| Formula | Case | Theory | Remark | Result |
|---|---|---|---|---|
| Ru(0001) with 1.0 F per nm² on its terrace | etch step *RuOF + *F → RuOF2(g) (the Ru is an adatom, and takes F from the terrace), 1.01 nm² cell | r2SCAN+rVV10 | - | QTAIM charge of the reacting F atom in the transition state -0.67 e |
| F-terminated β-Ga2O3(010) (11.6 F/nm²) | ligand transfer F* + GaCl3 → Cl* + GaFCl2, which hands Cl to a top Ga atom (originally bonded to 3 F and 2 O), 1.37 nm^2 surface supercell | r2SCAN+rVV10 | the surface is metastable, as it has a lower form | QTAIM charge of the reacting F atom in the transition state -0.76 e; QTAIM charge of the reacting Cl atom in the transition state -0.59 e |